{"formula": "As2CuO8Sr2", "sg": "C2/m", "xc": "r2SCAN+U", "Cu NQCC (absolute value) [MHz]": 46.1, "highest zero-field quadrupole resonance frequency of the Cu nuclei [MHz]": 23.2, "Vzz(As) [×10²¹ V/m²]": 5.67, "ηQ(As)": 0.90, "As NQCC (absolute value) [MHz]": 42.7, "highest zero-field quadrupole resonance frequency of the As nuclei [MHz]": 24.0}
{"formula": "GaHfPd6", "sg": "P4/mmm", "xc": "r2SCAN", "Ga NQCC (absolute value) [MHz]": 0.685, "highest zero-field quadrupole resonance frequency of the Ga nuclei [MHz]": 0.342}
{"formula": "Th(SO4)2·9H2O", "sg": "P21/m", "xc": "r2SCAN+rVV10", "S NQCC (absolute value) [MHz]": 1.93, "highest zero-field quadrupole resonance frequency of the S nuclei [MHz]": 1.02}
{"formula": "MgMnCu4Ga2", "sg": "P4/mmm", "xc": "r2SCAN", "Mn NQCC (absolute value) [MHz]": 2.95, "highest zero-field quadrupole resonance frequency of the Mn nuclei [MHz]": 0.886, "Vzz(Cu) [×10²¹ V/m²]": 0.84, "ηQ(Cu)": 0.62, "Cu NQCC (absolute value) [MHz]": 4.46, "highest zero-field quadrupole resonance frequency of the Cu nuclei [MHz]": 2.37}